| crystal | space group | system | theory | remark | thermoelectric power (TEP) at 900 K with doping of 1e+18 per cubic centimetre [μV K⁻¹] | thermoelectric power (TEP) at 900 K with doping of 1e+19 per cubic centimetre [μV K⁻¹] | thermoelectric power (TEP) at 900 K with doping of 1e+20 per cubic centimetre [μV K⁻¹] | thermoelectric power (TEP) at 900 K with doping of 1e+21 per cubic centimetre [μV K⁻¹] |
|---|---|---|---|---|---|---|---|---|
| Bi2Ge2O7 | C2/m, monoclinic | electrons | r²SCAN + SOC | - | -572 | -375 | -189 | -64 |
| BaY2Si3O10 | P2_1/m, monoclinic | holes | r²SCAN + SOC | The holes are so heavy that they may hop rather than move in bands, which the calculation assumes | 826 | 628 | 430 | 232 |